Simulation summary

PBEsol run on HfO2: monoclinic HfO2 with 1 C and 2 F added, structure 135f3d finished: energy relative to the starting structure = 0.54 eV
PBEsol run on Si: silicon with 1 C, 1 O and 1 H added, in charge state −1, structure 300c53 finished: energy relative to the starting structure = -0.70 eV
PBEsol run on Al2O3: α-Al2O3 with 1 C, 1 N and 1 H added, and 1 Al removed, in charge state −1, structure 196b3b finished: energy relative to the starting structure = -1.03 eV
PBEsol run on SiC: 4H-SiC with 1 C, 1 O and 1 P added, in charge state −1, structure 7d7ff2 finished: energy relative to the starting structure = 1.49 eV